Within DD-PBE0 on HSE06 geometries, a Tc-on-Al substitution in wurtzite aluminium nitride (P6₃mc) (charge -2, spin 2, about Cs symmetry, nucleus: Al with 4 N at 1.82 to 1.91 Å, 3.33 Å from the atom with the most spin, mean of 2 alike) is found to have a quadrupole coupling constant CQ(²⁷Al) of -5.48 MHz and a Voronoi atomic spin population ρ of 0.010 electrons.